Computed values

Within rev-vdW-DF2, the reaction Ru(CH2CHCHCH)(PhEt)* → Ru(PhEt)* + CH2CHCHCH* on Ru(0001) (PhEt: ethylbenzene) (remark: this method missed its lab check) is found to have a reaction barrier measured from the adsorbed reactant of 0.17 eV.
Within RPBE//rev-vdW-DF2, Mo(NH2)I2* → Mo(HI)(NH)I* on the Mo/N-terminated β-Mo2N(001) surface (remark: the program warned about an electronic state; the barrier may be far too high, as the path may not begin at the reactant's lowest pose; only an estimate, as no saddle converged) is found to have a reaction barrier measured from the adsorbed reactant of 2.65 eV.